{"compound": "bare, unpassivated (111) Cu₂O", "system": "Si atom (in C3H7Cl2Si; bonded to C and 2 Cl, and to O of the surface) of reacted Si(nPr)Cl3 (split into C3H7Cl2Si (on Cu and O) and Cl (on Cu)), coverage 0.81 per nm²", "method": "r2SCAN+rVV10", "remark": "another termination may be more stable; the surface is metastable, as it has a lower form; includes a rearrangement of the slab; other products may be lower", "bond length Si-C [Å]": 1.84, "shortest bond length Si-Cl [Å]": 2.03, "longest bond length Si-Cl [Å]": 2.15, "bond length Si-O (to the surface) [Å]": 1.62, "height above the adsorbate-free surface's top heavy atom [Å]": 1.6}